Computed values

Calculations on Sr$_2$Mg$_6$Ag$_3$ (P-62m, #189) with r2SCAN meta-GGA yield a real part of the dielectric function at 633 nm of -16 and an Im(ε) at 633 nm of 7.2.

With r2SCAN meta-GGA, we obtain for CrFeRh$_4$Ga$_2$ (P4/mmm, #123) a real part of the dielectric function at 633 nm of 8.7 and an Im(ε) at 633 nm of 26.

With HSE06 hybrid DFT, we obtain for RbSrUCl$_6$ (P-31c, #163) a largest magnitude of the magnetisation integrated over one U-centred atomic sphere of 2.72 μ_B.

With r2SCAN+rVV10, we obtain for TlOsCl$_5$ (P-1, #2) an electron effective mass of 3.00 m₀.